{"formula": "Gd2H2I3Cl", "sg": "P3m1", "xc": "HSE06", "computed band gap [eV]": 4.00}
{"formula": "rhombohedral Ra2AmSbO6", "sg": "R-3m, No. 166", "xc": "r2SCAN", "volume per atom [A^3/atom]": 16.2}
{"formula": "SrCaPd2In4", "sg": "Amm2", "xc": "r2SCAN", "⟨V_Bader⟩(Sr) [Å^3]": 19.2, "⟨V_Bader⟩(Ca) [Å^3]": 15.0, "⟨V_Bader⟩(Pd) [Å^3]": 24.6, "⟨V_Bader⟩(In) [Å^3]": 26.4}
{"formula": "rhombohedral Tl2InSbBr6", "sg": "R3, No. 146", "xc": "r2SCAN+rVV10", "volume per atom [A^3/atom]": 34.2}
{"formula": "Na3LaP2", "sg": "P-3m1", "xc": "r2SCAN", "hole effective mass in the ab plane [m₀]": 2.0, "hole effective mass along the c axis [m₀]": 0.39}
{"formula": "monoclinic C8H10CdK2N2", "sg": "C2/c, No. 15", "xc": "r2SCAN+rVV10", "conduction-band effective mass [m₀]": 3.50}
{"formula": "tetragonal Zr5MoRu4", "sg": "P4/mmm, No. 123", "xc": "r2SCAN", "wavelength of the dip in R(λ) [nm]": 440, "reflectivity at the dip [%]": 50}
{"formula": "monoclinic Tl2Mn3Cl8", "sg": "C2/m, No. 12", "xc": "r2SCAN+U+rVV10", "⟨V_Bader⟩(Tl) [Å^3]": 32.8, "⟨V_Bader⟩(Mn) [Å^3]": 11.4, "⟨V_Bader⟩(Cl) [Å^3]": 30.3}